Simulation summary

V_Ni[0] (site 2 of 2) in ZnNi₆Mn (P6̄m2, no. 187) (24-atom supercell) was studied in HSE12s, where its electronic density of states near the Fermi level (within about 0.4 eV) equals 0.261 states/eV per atom, its spin polarisation in the vicinity of the Fermi level equals -6.84 %, its total spin moment per cell equals 29.41 μ_B and its largest atomic spin magnetic moment equals 4.271 μ_B.
Within PBEsol, V_Ti[0] in Nb₂AlTiC₄ (P1̄, no. 2) (32-atom supercell) is found to have an electronic density of states near the Fermi level (within about 0.4 eV) of 0.290 states/eV per atom.
Within PBEsol, V_Ag[0] in Ag₂Pd₉Pt (P4/mmm, no. 123) (24-atom supercell) is found to have an electronic density of states near the Fermi level (within about 0.4 eV) of 1.391 states/eV per atom.
Within LDA, Ti₃WO₈ (Immm, no. 71) is found to have an electronic density of states near the Fermi level (within about 0.4 eV) of 0.543 states/eV per atom and a largest atomic spin magnetic moment of 0.000 μ_B.
Sn₂Ru (I4/mcm, no. 140) was studied in r2SCAN, where its electronic density of states near the Fermi level (within about 0.4 eV) equals 0.623 states/eV per atom, its G_Hill equals 68.96 GPa, its Hill Young's modulus EH equals 176.4 GPa, its single-crystal elastic constant C11 equals 233.3 GPa, its single-crystal elastic constant C12 equals 86.04 GPa and its single-crystal elastic constant C13 equals 85.64 GPa.
Within LDA, Si_Ge (site 2 of 5) in Sn₂Ge₅ (P1̄, no. 2) (1 in every 20 substituted) is found to have an electronic density of states near the Fermi level (within about 0.4 eV) of 0.065 states/eV per atom.
V_W[0] (site 1 of 2) in W₂Ta₃TiN₆ (P3m1, no. 156) (48-atom supercell) was studied in PBEsol, where its electronic density of states near the Fermi level (within about 0.4 eV) equals 0.305 states/eV per atom, its spin polarisation in the vicinity of the Fermi level equals -2.15 %, its total spin moment per cell equals 0.445 μ_B and its largest atomic spin magnetic moment equals 0.060 μ_B.
Sc3Rh2Cu (P2/m) was studied in PBEsol, where its electronic density of states near the Fermi level (within about 0.4 eV) equals 0.593 states/eV per atom.
Within PBEsol, Ge substituting for Au in A15 Ta3Au (Pm-3n) (1 in 8) is found to have an electronic density of states near the Fermi level (within about 0.4 eV) of 1.035 states/eV per atom.
Within HSE06, Sn_Ga (site 3 of 4) in Ga₉ZnMg₂ (P4/mmm, no. 123) (1 in every 18 substituted) is found to have an electronic density of states near the Fermi level (within about 0.4 eV) of 0.296 states/eV per atom.
Within PBEsol, Ga substituting for In in Ti5In3 (P63/mcm) (1 in 12) is found to have an electronic density of states near the Fermi level (within about 0.4 eV) of 1.183 states/eV per atom.
Within r2SCAN, Cd₂Ta₃ (I4/mmm, no. 139) is found to have an electronic density of states near the Fermi level (within about 0.4 eV) of 0.519 states/eV per atom.
Within LDA, ordered Hf₂Sn₀.₅Ge₀.₅ (P4/mcc, no. 124) is found to have an electronic density of states near the Fermi level (within about 0.4 eV) of 0.509 states/eV per atom.
Within vdW-DF2, a neutral In vacancy in InSn2Se4 (I-42d) (28-atom cell) is found to have an electronic density of states near the Fermi level (within about 0.4 eV) of 0.378 states/eV per atom.
Within HSE06, SnLa₆O₁₂ (R3̄, no. 148) is found to have an electronic density of states near the Fermi level (within about 0.4 eV) of 0.795 states/eV per atom.
V_Ca[0] (next to 3 Au and 4 Pt) in AuPtCa₂ (Amm2, no. 38) (24-atom supercell) was studied in PBEsol, where its electronic density of states near the Fermi level (within about 0.4 eV) equals 0.339 states/eV per atom.
W₃NbCN₃ (P6̄m2, no. 187) was studied in HSE06, where its electronic density of states near the Fermi level (within about 0.4 eV) equals 0.283 states/eV per atom.
Zn_Ga in Ga₂InCa₅ (I4/mcm, no. 140) (Zn doping level: 25%) was studied in r2SCAN+D3(BJ), where its electronic density of states near the Fermi level (within about 0.4 eV) equals 0.755 states/eV per atom.
As_Se in Mo₃TaS₇Se (P3m1, no. 156) (1 in every 4 substituted) was studied in BEEF-vdW, where its electronic density of states near the Fermi level (within about 0.4 eV) equals 0.315 states/eV per atom.
Within PBEsol, Y substituting for Ag in φ-AgIn2 (I4/mcm) (25% Y) is found to have an electronic density of states near the Fermi level (within about 0.4 eV) of 0.413 states/eV per atom.
Within SOGGA, Ba4PdSeI2 (P2/m) is found to have an electronic density of states near the Fermi level (within about 0.4 eV) of 0.723 states/eV per atom.
Cr₆N₂AsP (I4̄2m, no. 121) was studied in HSE06, where its electronic density of states near the Fermi level (within about 0.4 eV) equals 0.340 states/eV per atom, its spin polarisation in the vicinity of the Fermi level equals 59.87 % and its largest atomic spin magnetic moment equals 3.080 μ_B.
Within AM05, In_Ag (site 3 of 3) in AlCu₃Ag₃ (R3m, no. 160) (1 in every 12 substituted) is found to have an electronic density of states near the Fermi level (within about 0.4 eV) of 0.296 states/eV per atom.
Within PBEsol, V_Ta[0] (site 2 of 4) in NbTa₄CN₄ (P3m1, no. 156) (40-atom supercell) is found to have an electronic density of states near the Fermi level (within about 0.4 eV) of 0.354 states/eV per atom.
Within r2SCAN, a neutral N vacancy (site 2 of 4) in Hf4NbCN4 (R3m) (30-atom cell) is found to have an electronic density of states near the Fermi level (within about 0.4 eV) of 0.312 states/eV per atom.
Pt₂B (P6₃/mmc, no. 194) was studied in HSEsol, where its electronic density of states near the Fermi level (within about 0.4 eV) equals 0.388 states/eV per atom.
Within r2SCAN+rVV10, CrTa₂Se₄Te₂ (P3m1, no. 156) (remark: not the ground state; doubtful) is found to have an electronic density of states near the Fermi level (within about 0.4 eV) of 0.615 states/eV per atom.
A neutral Zn interstitial in Sr4Zn (I4/mmm) (25-atom cell) was studied in r2SCAN+rVV10, where its electronic density of states near the Fermi level (within about 0.4 eV) equals 1.005 states/eV per atom.
Within r2SCAN, V_Ga[0] (site 3 of 3) in AlGa₅Mg₆ (Immm, no. 71) (36-atom supercell) is found to have an electronic density of states near the Fermi level (within about 0.4 eV) of 0.339 states/eV per atom.
Ru₄SeCl₉Br₂ (Cm, no. 8) (close dopant pair) was studied in r2SCAN+D3(BJ), where its electronic density of states near the Fermi level (within about 0.4 eV) equals 0.582 states/eV per atom.
Within r2SCAN+SOC, Au_Pd in Ni₃PdCa₂As₄ (P4̄m2, no. 115) (1 in every 4 substituted) is found to have an electronic density of states near the Fermi level (within about 0.4 eV) of 0.509 states/eV per atom.
Within HISS, Co3N (P6322) (remark: doubtful: the cell isn't fully relaxed) is found to have an electronic density of states near the Fermi level (within about 0.4 eV) of 0.156 states/eV per atom, a spin polarisation in the vicinity of the Fermi level of -85.68 % and a largest atomic spin magnetic moment of 1.989 μ_B.